Simulation summary

Formula  Symmetry  Case  Method  Remark  Minimum optical phonon frequency ω_min at the Γ point (imaginary modes negative) [cm⁻¹]
In4C3  R-3m  -  MACE-MPA-0 (machine-learned potential)  -  51.35
In₅P₄Sb  Cm  uniaxial strain ε = +3% along [100]  PET-OMAD-S+D3(BJ) (machine-learned potential)  -  39.46
In₂Ga₂AsSb₃  Pmm2  +2% (100) biaxial strain, out-of-plane dimension fixed  SG4  -  36.72
WGe2  I4/mmm  -0.5% uniaxial strain along [110]  optB88-vdW  -  153.0
AlB2-type titanium diboride  P6/mmm  uniaxial strain ε = -2.25% along [112̄0]  optB86b-vdW  -  508.0
PtGeS₂Se  C2/m  -  r2SCAN+rVV10  -  38.92
IBr (iodine bromide)  P2₁/c  at p = 4 GPa  rVV10  -  27.75
K₂Ag₂ThS₄  C2/m  uniaxial strain ε = -1.6% along [100]  DFT-PBEsol  -  62.27
stannite CuZn₂InS₄  I4̄2m  uniaxial strain ε = +1.6% along [110]  DFT-HSE06  -  82.19
Sr₂AgO₂I  R3̄m  same cell size and shape as Sr₂AgO₂Br  DFT-r2SCAN  -  59.64
LaSc₃S₄  Pm3̄m  (001) biaxial strain, ε = -1.5%  DFT-HSE06  -  92.53
C₂INO  P1̄  at p = 8 GPa  DFT (LDA)  doubtful: it relaxed to a cell whose proportions differ from the given one's by over 8%  52.82
B₃N₂P  I4̄m2  +4.5% uniaxial deformation along [100], cell otherwise fixed  PET-OMat-S (machine-learned potential)  -  306.8
CuAl2-type Ta₂Ni  -  (001) biaxial strain, ε = -3%  EAM (force field)  -  61.81
Nb₂MoAu  Fm3̄m  -  MACE-MPA-0 (machine-learned potential)  -  123.7
ScCdGaAl  Pmmm  -  SevenNet-l3i5 (machine-learned potential)  -  82.60